* Hf₃NbO (Pm-3m): r²SCAN electron occupation of the 5d subshell per hafnium atom 2.8, occupied Hf 5d band centre relative to EF -2.15 eV, electron occupation of the 4d subshell per niobium atom 4.3, occupied Nb 4d band centre relative to EF -1.62 eV, electron occupation of the 2p subshell per oxygen atom 4.7, occupied O 2p band centre relative to EF -7.92 eV
* LaRhCuAl₅ (Imm2): r²SCAN (remark: metallic, and in good metals electrons carry most of the heat) B/G 1.70, longitudinal wave velocity 5.89 km/s, transverse speed of sound 3.38 km/s, mean acoustic wave velocity 3.76 km/s, T_Debye 428 K, minimum lattice thermal conductivity 1.0 W m-1 K-1